NaMgCuSi (Pmn21), (100) surface by r²SCAN → work function Φ 2.92 eV
FeRh2O4 (I41/amd) by r2SCAN+U → volume per atom 11.3 A^3/atom